Calculated properties

We ran PBEsol on MgCdO2 (P-4m2) and found that its formation energy referenced to the F-43m phases of CdO and MgO is 0.846 meV atom⁻¹.
We ran LDA on ordered Mg0.25Cd0.75O (No. 215) (remark: doubtful: it includes the strain energy of another functional's geometry) and found that its formation energy referenced to the F-43m phases of CdO and MgO is -5.173 meV atom⁻¹.